crystal	symmetry	case	functional	remark	result
C15 MgZn2	-	-	rev-vdW-DF2	-	density of states within about 0.2 eV of the Fermi energy 0.243 states/eV per atom
Nb2CSi	R-3m	at 15 GPa	DFT-r2SCAN	-	density of states within about 0.2 eV of the Fermi energy 0.524 states/eV per atom; average vF 4.577 10⁵ m/s
InAuAl2P4	Pmm2	-	DFT-PBEsol	-	density of states within about 0.2 eV of the Fermi energy 0.358 states/eV per atom
Fe6CoPt	P4/mmm	-	DFT-PBEsol	-	density of states within about 0.2 eV of the Fermi energy 0.638 states/eV per atom; spin polarization near the Fermi level -38.45 %; max. atomic spin moment ms 2.690 μ_B
RhCuCd4	I422	-	DFT-r2SCAN	doubtful: the k-mesh, or the interpolation on it, may be too coarse	density of states within about 0.2 eV of the Fermi energy 0.210 states/eV per atom
NaAgO	P4/mmm	-	DFT-PBE	doubtful	density of states within about 0.2 eV of the Fermi energy 0.082 states/eV per atom
NiAl	C2/m	-2% biaxial strain in the (010) plane	SCAN	-	density of states within about 0.2 eV of the Fermi energy 0.471 states/eV per atom
WReO6	P4/mmm	at 12 GPa	DFT-PBE	-	density of states within about 0.2 eV of the Fermi energy 0.157 states/eV per atom
Nb	Im-3m	-	DFT-PBEsol	-	density of states within about 0.2 eV of the Fermi energy 1.491 states/eV per atom; average vF 5.703 10⁵ m/s
NbWMoSi6	I4mm	-	DFT-PBEsol	-	density of states within about 0.2 eV of the Fermi energy 0.220 states/eV per atom
NbRh	Pmma	-1% uniaxial strain along [010]	SCAN	-	density of states within about 0.2 eV of the Fermi energy 0.867 states/eV per atom; average vF 4.361 10⁵ m/s
HfSiCSn	P3m1	-	DFT-PBE	-	density of states within about 0.2 eV of the Fermi energy 0.569 states/eV per atom; average vF 2.841 10⁵ m/s
Cs2PbSiO4	P-3m1	-	PW91	-	density of states within about 0.2 eV of the Fermi energy 0.553 states/eV per atom
PtNiSi2	Pmn2_1	-3% uniaxial strain along [010]	DFT-PBEsol	-	density of states within about 0.2 eV of the Fermi energy 0.295 states/eV per atom; strain-induced change in total energy 8.462 meV/atom; stress along the uniaxial loading direction (positive for tension) -6.405 GPa
Ta3C2	R3m	-	DFT (LDA)	-	density of states within about 0.2 eV of the Fermi energy 0.424 states/eV per atom
hexagonal WN	P-6m2	-	DFT-r2SCAN	-	density of states within about 0.2 eV of the Fermi energy 0.485 states/eV per atom; average vF 7.383 10⁵ m/s